* wurtzite MgS (space group P63mc), -1.6% biaxial strain in the (0001) plane: GGA-PBE strain energy per atom 3.716 meV/atom, average in-plane stress (tensile positive) -1.527 GPa
* cubic AlAs, -3% biaxial strain in the (110) plane: GGA-PBEsol strain energy per atom 19.44 meV/atom, average in-plane stress (tensile positive) -4.537 GPa
* C (space group Fd-3m), +0.5% biaxial strain in the (001) plane: SCC-DFTB (tight binding) strain energy per atom 1.126 meV/atom, average in-plane stress (tensile positive) 6.347 GPa
* ordered In0.75Ga0.25N (space group Pm), -1.5% biaxial strain in the (001) plane: CHGNet 0.3.0+D3(BJ) (machine-learned potential) strain energy per atom 2.931 meV/atom, average in-plane stress (tensile positive) -1.986 GPa